Simulation summary

r²SCAN+rVV10 gives Sc,Cl-codoped t-ZrO₂ (P42/nmc) with 6.25% Sc on the cation sublattice and 3.12% Cl on the anion sublattice (stress-free, one quasi-random Zr30Sc2O62Cl2 cell) (remark: the tetragonal cell is distorted, and is tetragonal only on average) a volume per cation of 34.52 Å^3. r²SCAN+rVV10 gives AlN, layered hexagonal, buckling suppressed by constraint, cation-site dopants Zn (25%) and Mo (8.33%) (stress-free, one quasi-random Al32Zn12Mo4N48 cell) (remark: an electronic state is unsure) a volume per cation of 20.78 Å^3, a unit-cell c/a ratio of 1.294 and a total spin moment of the supercell, FM-initialized of 1 Bohr magnetons. r²SCAN+rVV10 gives wurtzite-type AlN with zinc substituted on 16.7% and hafnium on 16.7% of the cation sites ((0001) film at +1% biaxial strain, one quasi-random Al32Zn8Hf8N48 cell, lowest unconstrained path found for polarization reversal in 48 formula units) a cell volume per cation at the saddle point of 22.81 Å^3, a transition-state c/a ratio of 1.541 and a computed band gap (at the transition state) of 2.2 eV. r²SCAN+rVV10 predicts that polar orthorhombic (Pca21) HfO2 with Y on 6.25% of the cation sites and compensating vacancies on 1.56% of the O sites ((111) film at -1% biaxial strain, one quasi-random Hf30Y2O63 cell, uniform polarization reversal through the tetragonal structure) has a cell volume per cation at the saddle point of 33.22 Å^3 and a computed band gap (at the transition state) of 4.3 eV. r²SCAN+rVV10 gives wurtzite GaN with Mg on 16.7% of the cation sites and Zr on 16.7% of the cation sites ((0001) film at 0% biaxial strain, one quasi-random Ga32Mg8Zr8N48 cell, uniform polarization reversal through the layered hexagonal structure) a cell volume per cation at the saddle point of 22.91 Å^3, a transition-state c/a ratio of 1.490 and a computed band gap (at the transition state) of 1.8 eV. r²SCAN+rVV10 gives Li/Hf co-doped zinc-blende GaN (8.33% Li and 16.7% Hf, as fractions of cation sites) (stress-free, one quasi-random Ga36Hf8Li4N48 cell) a volume per cation of 23.88 Å^3. r²SCAN+rVV10 predicts that Pbca-Hf₀.₅Zr₀.₅O₂ (antipolar orthorhombic polymorph) (clamped to the polar phase's (011) plane at +2% biaxial strain, in its own lowest orientation, one quasi-random Hf16Zr16O64 cell) has a volume per cation of 34.12 Å^3 and a mean biaxial stress (tension positive) of 9.0 GPa. r²SCAN+rVV10 predicts that polar orthorhombic (Pca21) ZrO2 ((101) film at -1% biaxial strain, uniform polarization reversal with the polar and spacer layers swapping roles) (remark: another path to the same state is lower) has a cell volume per cation at the saddle point of 35.08 Å^3 and a computed band gap (at the transition state) of 4.8 eV. r²SCAN+rVV10 gives Y–Ti co-doped polar o-phase HfO₂ (Pca2_1) with Y on 12.5% and Ti on 6.25% of cation sites, compensated by vacancies on 3.12% of O sites (stress-free, one quasi-random Hf26Y4Ti2O62 cell, uniform polarization reversal with oxygen crossing the cation planes, through Pbcm) (remark: the polar phase is strongly distorted) a cell volume per cation at the saddle point of 33.40 Å^3 and a computed band gap (at the transition state) of 3.4 eV. r²SCAN+rVV10 gives gadolinium-doped HfO₂ in the polar Pca2_1 phase, Gd on 6.25% of cation sites with compensating V_O on 1.56% of O sites (clamped to the polar phase's (001) plane at 0% biaxial strain, in its own lowest orientation, one quasi-random Hf30Gd2O63 cell) a volume per cation of 33.56 Å^3 and a mean biaxial stress (tension positive) of 0.0 GPa. r²SCAN+rVV10 gives yttrium-doped Hf₀.₅Zr₀.₅O₂ in the polar Pca2_1 phase, Y on 12.5% of cation sites with compensating V_O on 3.12% of O sites (clamped to the polar phase's (001) plane at +2% biaxial strain, in its own lowest orientation, one quasi-random Hf14Zr14Y4O62 cell) a volume per cation of 34.86 Å^3 and a mean biaxial stress (tension positive) of 5.1 GPa.